Calculated properties

According to ωB97M-V//ωB97X-D3(BJ), the gas-phase dissociative electron attachment e⁻ + PCl2(OSiMe3) → PCl(OSiMe3) + Cl⁻ (remark: not checked against measurements) has an Eth (thermochemical, 0 K) of 0.00 eV. At the PBE0-D3(BJ)//ωB97X-D3(BJ) level, the reactant-side complex along the gas-phase abstraction path from InCl₃ + SiH₃ to InCl₂ + SiH₃Cl (doublet) (remark: not checked against measurements) shows an enthalpy at 298 K with respect to the infinitely separated reactants of -50.7 kJ mol⁻¹. According to HSE06, interstitial B inside the layer in free-standing monolayer 2H-WSe2 (remark: the same atoms are lower as another defect; not checked against measurements) has a formation energy of the neutral defect relative to α-B of 3.00 eV. At the LAK + defect scattering theory level, interstitial C in Al3Ni in Pnma (remark: not checked against measurements) shows a Tr(Δρ0)/(3c) (c → 0) of 36.7 μΩ cm per at.%. At the a mean-field microkinetic model on optB88-vdW//rev-vdW-DF2 (worse than guessing on published processes) level, thermal ALD of RuSi on Ru/Si-terminated CsCl-type RuSi(110) from Ru(acac)3, then SiCl4, then H2 (doses: 10 Pa for 2 s then 100 Pa for 10 s then 100 Pa for 10 s, with 5 s purges, acac: acetylacetonate) (remark: this model missed its lab check; the model has no sink for the precursor's carbon, so any that stays limits growth; some by-products' volatility is assumed; saturation is unsure, as dense layers rebuild the surface; no growth of RuSi, with solid SiO2 favoured; that may be false, as this functional puts deposition too far uphill; not yet steady) shows a net Ru atom uptake per ALD cycle at 100 °C of 0.00 atoms/nm², a net Si atom uptake per ALD cycle at 100 °C of 0.027 atoms/nm², a net Ru atom uptake per ALD cycle at 200 °C of 0.00 atoms/nm² and a net Si atom uptake per ALD cycle at 200 °C of 0.00 atoms/nm². At the LDA level, perovskite SrTiO3 with 2 In for Ti and 1 O vacancy in 8 formula units (lowest arrangement found, stress-free, space group P1, pseudocubic axes a ≤ b ≤ c) (remark: not checked against measurements; omits the quantum motion that keeps real SrTiO3 non-polar; includes local shifts around the defects) shows an average Ti polar off-centering along a of 0.021 Å, an average Ti polar off-centering along b of 0.038 Å and a mean Ti polar displacement along the c axis of 0.065 Å. According to r2SCAN on r2SCAN+rVV10 geometries, one Cl2 molecule in low-k organosilicate glass (SiCOH) with a 1:3 CH3:Si ratio (Si₃₀C₁₀O₅₅H₃₀ supercell) (at one cell's bottleneck, centred 1.67 Å from the nearest atom of the undisturbed glass, closest contact Cl to H 2.56 Å) (remark: not checked against measurements; the glass is a bond-switching model; the top is approximate, as no saddle converged) has a permeation barrier (highest point on the lowest-barrier path through the glass, relative to the free gas) of 0.21 eV and a migration energy Em (deepest site to the peak of the lowest-barrier path across the glass) of 0.38 eV. At the transition-state theory on ωB97M(2)//PBE0-D3(BJ) with Lindemann falloff level, the gas-phase reaction Ti(N(CH3)2)4 → Ti(CH3NCH2)(N(CH3)2)2 + HN(CH3)2 (remark: the same calculation in ωB97M-V missed its lab check on main-group rates; the saddle lies below the separated products) shows a log₁₀ of the unimolecular rate constant k_uni (s⁻¹) at 300 °C in 100 Pa of N₂ of -0.7. According to r2SCAN ΔSCF on r2SCAN+rVV10 geometries, a surface O atom (bonded to 2 H and In; donating an H bond to Cl, donating an H bond to O; 0.3 Å above the adsorbate-free surface's top heavy atom) beside intact adsorbed ZrCl4 on non-crystalline InGaZnO₄ carrying 6.9 OH per nm² of surface (coverage 0.86 per nm²) (remark: its lab check passed, but had no case like this; one small patch, and a learned potential made the glass; the surface is metastable, as it has a lower form; a bond of the surface opens) has an O 1s core-level binding energy (CLBE, from the surface's pre-adsorption vacuum level, aligned to one measured peak) of 537.76 eV, a XPS chemical shift of O 1s from the substrate component of 3.21 eV, an initial-state component of the O 1s binding energy shift with respect to the substrate line of 1.48 eV and a final-state (screening) contribution to the O 1s binding energy shift from the substrate line of 1.73 eV. At the scalar-relativistic r2SCAN level, a two-atom system of uncharged Sn and La in free space (lowest electronic state found, head-on collision, by centre-of-mass energy) (remark: not checked against measurements) shows a r_min at 300 eV of 1.006 Å, a r_min at 1000 eV of 0.739 Å and a r_min at 3000 eV of 0.533 Å. According to HSE06 on r2SCAN+rVV10 geometries, polar orthorhombic ZrO₂ containing Sn on 6.25% of cation sites and uncompensated V_O on 1.56% of O sites (stress-free, one quasi-random Zr30Sn2O63 cell, uniform polarization reversal with the polar and spacer layers swapping roles) (remark: not checked against measurements) has a ΔEsw (switching barrier) of 42.3 meV per formula unit. According to r2SCAN+rVV10, a surface Mg atom (bonded to 5 O, and to F of the adsorbate; 0.1 Å above the adsorbate-free surface's top heavy atom; one of 4 alike) beside intact adsorbed WF6 on clean MgO(100) (coverage 0.71 per nm²) (remark: a bond of the surface opens) has a Mg-O bond length (min) of 2.01 Å, a length of the longest magnesium–oxygen bond of 2.28 Å and a surface–adsorbate Mg–F bond length of 2.06 Å. At the r2SCAN+rVV10 level, one CO molecule in amorphous SiOCN with 11% H (modelled as Si40O40N18C10H14) (at one cell's bottleneck, in a ring of 8 Si, 1 C, 2 N and 5 O atoms, centred 2.18 Å from the nearest atom of the undisturbed glass, closest contact C to H 2.36 Å) (remark: the glass is a bond-switching model; for the intact gas, which may also react with the glass) shows a jump length across the barrier of 5.5 Å, a maximum displacement of any glass atom between the initial and final states of the hop of 0.1 Å, an energy barrier for that single jump from its higher-energy side at coarser settings of 0.50 eV and an activation energy for that single hop out of the deeper well (coarser computational settings) of 0.53 eV. According to LAK on r2SCAN geometries, an O atom (bonded to 1 In and 2 Ga; 1.86 Å from the defect) at an O vacancy holding two H (charge +2; as one H on metal and a hydroxyl; the missing O was bonded to 1 In and 2 Ga; nearest metals Ga at 1.6 Å, Ga at 2.0 Å, In at 2.6 Å, Ga at 3.2 Å and Ga at 3.3 Å) in amorphous indium gallium zinc oxide with an atomic ratio of In:Ga:Zn = 1:4:1 (remark: such values missed their lab check; a learned potential made the glass) has a nuclear quadrupole coupling constant C_Q of ¹⁷O of 4.66 MHz. According to HSE06, a palladium atom occupying an indium lattice site in c-diindium trioxide (on the 8a site with 6 O neighbours at a mean 2.18 Å) has a shortest Pd–O bond length, q = +1 of 2.02 Å, an off-centre displacement of the Pd atom at charge +1 of 0.00 Å, a shortest Pd–O bond length, q = 0 of 2.06 Å and an off-centre displacement of the Pd atom at charge 0 of 0.00 Å. According to vdW-DF2, Me2NSiH3 on a clean Ir(111) surface (coverage 0.98 per nm², reacted: split into SiC2H6N (on Ir) and 3 × H (on Ir), 3 Si-H bonds opened) has a shortest adsorbate–surface Si–Ir distance of 2.35 Å. At the r2SCAN level, wurtzite AlN with 16.7% In on the cation sublattice, the In atoms filling neighboring basal planes in turn (stress-free, Al40In8N48 cell) (remark: the same calculation in r2SCAN+rVV10 missed its lab check) shows a kt^2 of 4.8 %. According to r2SCAN+rVV10, zinc blende Al0.75Sc0.25N with Mg on 2.08% of the cation sites and O on 2.08% of the anion sites (stress-free, one quasi-random Al35Sc12MgN47O cell) has an effective coordination number around Al of 4.0, a mean bond distance of Al to its bonded neighbours of 1.906 Å, an effective coordination number around Sc of 4.0, a mean bond distance of Sc to its bonded neighbours of 2.062 Å, an effective coordination number around Mg of 4.0 and a mean bond distance of Mg to its bonded neighbours of 2.027 Å. At the rev-vdW-DF2 level, the elementary step CH₃C(O)₂CHC(C)O* + * → CH₃C(CH)(O)O* + CCO* on Ru(101̄1) (remark: not checked against measurements) shows a surface reaction energy ΔE, each adsorbate in its own cell of -0.10 eV. According to rev-vdW-DF2, adsorbed Ta(HBr)NBr₄ on ε-TaN(101̄1) (N termination) has a minimum Ta(ads)-Ta(surf) bond distance of 3.40 Å, a shortest Br-Ta distance (adsorbate Br, surface Ta) of 2.75 Å, a shortest N-Ta distance (adsorbate N, surface Ta) of 2.09 Å, a longest Ta–Br bond in the adsorbed species of 3.14 Å, an intra-adsorbate Br–H bond length of 1.45 Å and an intra-adsorbate Ta–N bond length of 1.81 Å. According to r2SCAN on r2SCAN+rVV10 geometries, a Cl atom (bonded to Cl; accepting an H bond from N) of intact adsorbed Cl2 on a-Si₃N₄ with 4.3 NH₂/nm² and 4.3 NH/nm² (coverage 0.86 per nm²) (remark: one small patch, and a learned potential made the glass; the surface is metastable, as it has a lower form; less sure, as electrons probably drifted into a level that the hole pulls down) has a Bader charge of Cl with the core hole (hole charge included) of 0.13 e and an adsorbate's uptake of Bader electrons in response to core ionisation (overstates the charge transfer) of 0.43. At the transition-state theory on ωB97M-V//r2SCAN+rVV10 level, the reaction O-H* + Hf(OtBu)4 → O-Hf(OtBu)3* + tBuOH (Hf(OtBu)4 = tetrakis(tert-butoxo)hafnium) on hydroxylated m-ZrO₂(1̄11) with 4.5 bridging OH/nm² (1.33 nm² cell, gas at 10 Pa) (remark: r2SCAN+rVV10 missed its lab check on sticking probabilities) shows a log10 of the reverse rate constant in s⁻¹ at 250 °C of 12.8 and a log10 of the probability of reaction per gas-surface collision at 250 °C of 0.0. At the rev-vdW-DF2//r2SCAN+rVV10 level, MoCl5 adsorbed on a full inhibitor layer of butylphosphonic acid (bound by BuPO3H2 → PC4H10O3* + ½ H2; 5.4 per nm²) on clean W(110) surface (1.48 nm² cell) (remark: not checked against measurements; the adsorbed precursor is ionized, so this holds only at about one per cell) shows a non-dissociative adsorption energy (negative if bound) of -1.72 eV. At the PBEsol level, randomly placed interstitial B atoms in Rh in Fm-3m (5.8 per 100 lattice sites) shows a density of states at the Fermi level of 1.3 states/(eV atom). At the rev-vdW-DF2 level, CH₄ adspecies on the Al termination of Al₃Ti(110) shows an intra-adsorbate C–H bond length of 1.10 Å. According to HSE06-D3(BJ)//r2SCAN+rVV10, H2 adsorbed on amorphous Al₂O₃ at 7.2 OH per nm² with surface O-WF₅* formed via O-H* + WF₆ → O-WF₅* + HF (1.11 nm² cell) (remark: not checked against measurements; one patch of a glass that a learned potential made; the precursor's own reaction is doubtful; the slab has a lower form) has a non-dissociative adsorption energy (negative if bound) of -0.15 eV. According to RPBE, Mn at the Cu(111)/TaN(0001) coincidence interface with Ta-terminated WC-type TaN (one solute atom per 0.66 nm², matched at 4:3 surface cells, rotated by 30°, TaN strained by -0.6% and -0.6%) (remark: not checked against measurements; an idealized interface, with no sites tried inside the TaN) has a ΔE_seg for the most stable segregation site, bulk Cu substitutional reference (negative = attractive) of -0.07 eV. At the r2SCAN level, w-GaN:Sc with Sc at 33.3% of cation sites (stress-free, one quasi-random Ga32Sc16N48 cell, single domain) (remark: the same calculation in r2SCAN+rVV10 missed its lab check) shows a piezoelectric strain constant d33 of 11.6 pm/V, a piezoelectric strain constant d31 of -4.6 pm/V, a piezoelectric strain constant d15 of -3.0 pm/V and a d33,f (clamped film, along c) of 6.94 pm/V. According to r2SCAN + transition-state theory with a kT/h prefactor, a Ge dangling bond back-bonded to three Ge atoms near the Al₂O₃/Ge(001) interface (0.7 Å into the Ge from interface 1, the upper (001) face of Ge against Al2O3, total charge +1, reaction: Ge-H + H on an anion → bare Ge + H2) (remark: one path at one site in one model; an end point may not be fully relaxed; the reactants have a lower arrangement; not checked against measurements) has an order of magnitude, log10(k/s⁻¹), of the forward rate with zero-point vibrational energy correction at 125 °C of -12.9 and an order of magnitude, log10(k/s⁻¹), of the forward rate with zero-point vibrational energy correction at 400 °C of -2.1. At the PBEsol on r2SCAN geometries level, the (111) intrinsic stacking fault in aluminium arsenide (AlAs) in F4̄3m (in a short supercell) (remark: the same calculation in r2SCAN missed its lab check on alloys) shows a planar fault energy of 16.6 mJ/m². According to scalar-relativistic LDA, a two-atom system of uncharged Cr and Se in free space (lowest electronic state found, head-on collision, by centre-of-mass energy) (remark: not checked against measurements) has a r_min at 1 eV of 1.655 Å, a r_min at 3 eV of 1.593 Å, a r_min at 10 eV of 1.453 Å, a r_min at 30 eV of 1.263 Å, a r_min at 100 eV of 1.011 Å and a r_min at 300 eV of 0.783 Å. According to PBEsol, P21/c-HfO₂ (clamped to the polar phase's (101) plane at +2% biaxial strain, in its own lowest orientation) (remark: not checked against measurements) has an energy difference from the polar Pca2_1 film, E − E_film(Pca2_1) of 12.8 meV per formula unit.